First-principles data

vdW-DF2 run on alpha-KrF2 finished: calculated energy band gap = 3.34 eV
EV93 run on Lu2S2Te (Immm, no. 71), on the lattice of Y2S2Te finished: calculated energy band gap = 2.25 eV
r²SCAN+D3(BJ) run on C23H6F10O2S2 (P-1, no. 2), at 1 GPa (remark: doubtful: the cell isn't fully relaxed) finished: calculated energy band gap = 1.42 eV
HSE06 run on TiFePt2 (I4/mmm, no. 139) finished: calculated energy band gap = 0.00 eV
HSE06+D3 run on SrBr2 (R-3m) finished: calculated energy band gap = 5.56 eV
sX-LDA run on Ca2VO4 (Pbam, no. 55), spins alternating (010) planes finished: calculated energy band gap = 3.80 eV
HISS run on Ca7As3O2 (I4/mmm, no. 139) finished: calculated energy band gap = 0.00 eV
DSH run on C4H8N3O4As (P1, no. 1), at 2 GPa finished: calculated energy band gap = 6.23 eV
HSE06 run on Sc2FeCo3 (R-3m, no. 166) finished: calculated energy band gap = 0.00 eV
PBEsol+DMFT run on TaNbN2 (P-3m1), -0.75% biaxial strain in the (11-20) plane finished: calculated energy band gap = 0.00 eV
HSE06 run on keatite (SiO2) (P43212, no. 96), +0.75% uniaxial strain along [001] finished: calculated energy band gap = 7.49 eV [measured: unstrained SiO2 (phase not stated): band gap 9.0 eV (indirect)]
r²SCAN+D3(BJ) run on C4H4TlI3N2 (P-1), at 2 GPa finished: calculated energy band gap = 1.84 eV